First-principles data

gaseous BMe2(NMe3), name: dimethyl(trimethylamine)boron
functional: binary-encounter-Bethe (BEB) theory on Hartree-Fock orbitals with an ωB97M-V threshold
remark: not checked against measurements
total electron impact ionisation cross-section at 50 eV: 18.5 Å²
total electron impact ionisation cross-section at 70 eV: 19.4 Å²
total electron impact ionisation cross-section at 100 eV: 18.7 Å²
total electron impact ionisation cross-section at 200 eV: 14.6 Å²
total electron impact ionisation cross-section at 500 eV: 8.48 Å²
total electron impact ionisation cross-section at 1000 eV: 5.12 Å²

metallic rhodium [Fm-3m, No. 225], randomly distributed C interstitials, c = 2.9/100 per lattice site
functional: DFT-PBEsol
typical nearest-neighbour C–C separation: 4.59 Å
typical interatomic distance from carbon to the closest rhodium atom: 1.98 Å
typical nearest-neighbour Rh–Rh separation: 2.63 Å